amorphous In-Ga-Zn oxide (In:Ga:Zn = 10:1:1), In atom (bonded to 5 O; 2.95 Å from the defect) at an O vacancy (charge 0; the missing O was bonded to 3 In; nearest metals In at 2.0 Å, In at 2.1 Å, In at 2.3 Å, In at 2.9 Å and Zn at 3.2 Å)
functional: DFT-r2SCAN
remark: such values missed their lab check, which had only other elements; a learned potential made the glass; it may ionize in a larger cell
QCC C_Q for In-115: -165 MHz
η (EFG): 0.86